DFT results

r2SCAN run on h-BN in P63/mmc, Al on B's site next to N on B's site, at the measured lattice, charge +2 (remark: such values missed their lab check) finished: initial-state N 1s binding-energy shift from the perfect crystal (one atom 1.0 Å from the defect's centre) = 4.48 eV, initial-state N 1s binding-energy shift from the perfect crystal (one atom 1.8 Å from the defect's centre, the lower in value of 2 sorts there) = 0.76 eV, initial-state N 1s binding-energy shift from the perfect crystal (one atom 1.8 Å from the defect's centre, the higher in value of 2 sorts there) = 9.89 eV, initial-state N 1s binding-energy shift from the perfect crystal (one atom 2.2 Å from the defect's centre) = 5.14 eV, initial-state N 1s binding-energy shift from the perfect crystal (one atom 2.4 Å from the defect's centre) = 0.32 eV, initial-state N 1s binding-energy shift from the perfect crystal (one atom 2.8 Å from the defect's centre) = 2.93 eV
r2SCAN run on wurtzite GaN in P63mc, Al on Ga's site next to interstitial N, charge +3 (remark: such values missed their lab check) finished: initial-state N 1s binding-energy shift from the perfect crystal (one atom 1.0 Å from the defect's centre) = 6.05 eV, initial-state N 1s binding-energy shift from the perfect crystal (mean over 3 atoms 2.0 Å from the defect's centre) = 1.00 eV, initial-state N 1s binding-energy shift from the perfect crystal (one atom 2.1 Å from the defect's centre) = 5.82 eV, initial-state N 1s binding-energy shift from the perfect crystal (one atom 3.2 Å from the defect's centre) = 1.42 eV, initial-state N 1s binding-energy shift from the perfect crystal (mean over 2 atoms 4.9 Å from the defect's centre) = 1.30 eV
r2SCAN run on wurtzite aluminum nitride, Ge–Ca defect pair (GeAl–CaAl), in the q = 0 charge state (remark: such values missed their lab check) finished: initial-state N 1s binding-energy shift from the perfect crystal (one atom 3.4 Å from the defect's centre) = 0.27 eV, initial-state N 1s binding-energy shift from the perfect crystal (one atom 3.6 Å from the defect's centre) = -1.09 eV